formula & space group & case & theory & remark & result \\
\hline
BN & F-43m & N on B's site, charge -1, spin 1/2, about Cs symmetry, nucleus: N with 1 N at 1.43 Å and 3 B at 1.54 to 1.61 Å, 2.87 Å from the atom with the most spin, mean of 2 alike & HSE06 & - & p-orbital spin population in the atom's PAW sphere 0.025 electrons \\
TaB$_{2}$ & No. 191 & one F atom captured by the Ta monovacancy, F with 1 B neighbours, host B displaced off lattice sites, vacancy formation included, F from F$_{2}$ gas, removed Ta referenced to the pure element & RPBE on rescaled r2SCAN geometries & not checked against measurements; the real crystal is probably full of vacancies, unlike this ideal one & solution energy E$_{sol}$ excluding zero-point energy 0.25 eV; solution energy with zero-point vibrational energy (ZPVE) evaluated at the r2SCAN level 0.31 eV \\